At the r²SCAN level, the C–P complex (C_P–P_In) in InP (in the q = -1 charge state) shows a Bader effective charge of an individual P atom at a distance of 0.9 Å from the defect center of 0.88 e, a q_Bader(In) averaged over 3 atoms 2.8 Å from the defect center of 0.90 e, a q_Bader(P) averaged over 3 atoms 3.2 Å from the defect center of -0.68 e, a q_Bader(P) averaged over 6 atoms 4.2 Å from the defect center of -0.83 e, a q_Bader(In) averaged over 6 atoms 4.4 Å from the defect center of 0.81 e and a q_Bader(P) averaged over 2 atoms 4.9 Å from the defect center of -0.83 e.